Simulation summary

With HSE06 hybrid DFT, we obtain for Ca2FeMoO6 in P21/c (remark: doubtful) a calculated band gap E_g of 0.0 eV.